First-principles data

Calculations on a thin (001)-oriented layer of zirconium disilicide (roughly 9 Å in thickness, outermost Zr sites occupied by Ti) with PBEsol yield a work function of 4.65 eV.
With PBEsol, we obtain for the (112̄0) facet of TaScC₂ in R3̄m, no. 166 (4.8 Å thin film) a work function of 3.95 eV.